First-principles data

formula & symmetry & system & functional & result \\
\hline
WMo5N6 & R32 & Zr substituting for Mo (site 1 of 3), 1 in 20 & PBEsol & energy of substitution -2.8 eV \\
Pd2Ni & I4/mmm & - & r²SCAN & unit cell dimension a 2.745 angstrom; c 10.85 angstrom; D$_{calc}$ 11.03 g/cc; average nearest-neighbour interatomic distance 2.576 angstrom; separation of the closest pair of atoms 2.576 angstrom \\
TaSiP & - & (100) film, about 8 Å thick (on the ordered crystal's own axes), with V for the outermost Ta & r²SCAN & near-Fermi-level density of states (DOS, window half-width ≈ 0.2 eV) 0.382 states/eV per atom; spin polarisation in the vicinity of the Fermi level -14.29 %; maximum atom-resolved spin moment 1.245 Bohr magnetons \\
Ti4N2PSb & P-6m2 & O substituting for P, 1 in 4 & r2SCAN+rVV10 & energy of substitution -1.9 eV \\
Y$_{4}$Ge$_{7}$ & P2$_{1}$, no. 4 & antimony-on-germanium substitution (SbGe) (site 2 of 7), 1 of 28 replaced & HSE06 & calculated electronic gap between occupied and empty levels 0.000 eV \\
Sn$_{3}$TeO$_{4}$Br$_{2}$ & Amm2, no. 38 & - & HSE06 & conduction-band effective mass 0.33 m_0 \\
NiMnN$_{2}$ & I-42d, no. 122 & aluminum-on-nickel substitution (AlNi), 1 of 8 replaced & r²SCAN & near-Fermi-level density of states (DOS, window half-width ≈ 0.4 eV) 0.648 states/eV per atom \\
AuNi$_{5}$ & Cmmm, no. 65 & - & SevenNet-0 (machine-learned potential) & bulk modulus K 204 GPa \\
Sn$_{2}$VTa$_{5}$ & P-4m2, no. 115 & antimony-on-tin substitution (Sb$_{Sn}$), 1 of 8 replaced & HSE06 & near-Fermi-level density of states (DOS, window half-width ≈ 0.4 eV) 0.778 states/eV per atom \\
FeCoScGe$_{2}$ & I-4m2, no. 119 & nickel-on-iron substitution (NiFe), 1 of 5 replaced & r²SCAN & near-Fermi-level density of states (DOS, window half-width ≈ 0.4 eV) 0.604 states/eV per atom \\
ScBaO$_{3}$ & Pm-3m, no. 221 & indium-on-scandium substitution (InSc), 1 of 8 replaced & r²SCAN & near-Fermi-level density of states (DOS, window half-width ≈ 0.4 eV) 0.948 states/eV per atom \\
MnCa$_{2}$Ge$_{2}$ & C2/m, no. 12 & neutral vacancy on the calcium sublattice (VCa) (5-fold site), 30-site supercell, all Δμ = 0 relative to the elemental phases & r²SCAN & ΔE$_{f}$ 2.5 eV \\
Sn$_{3}$Mg$_{6}$Sr$_{2}$ (10-10) surface & P-62m, no. 189 & 14.9 Å slab & r²SCAN & E$_{vac}$ − E$_{F}$ 3.3 eV \\
La$_{4}$CaN$_{4}$ (001) surface & I4/m, no. 87 & 10.5 Å slab & PBEsol & E$_{vac}$ − E$_{F}$ 2.2 eV \\
Hf5Ge3 & P63/mcm & Al substituting for Ge, 1 in 12 & r²SCAN & unit cell dimension a 7.966 angstrom; c 5.541 angstrom; average distance from the dopant site to its 11 nearest neighbors 2.917 angstrom; volume change per atom 0.387 % \\
Al$_{5}$GaLa$_{2}$ & Amm2, no. 38 & - & r²SCAN & formation energy per atom -0.5 eV atom⁻¹ \\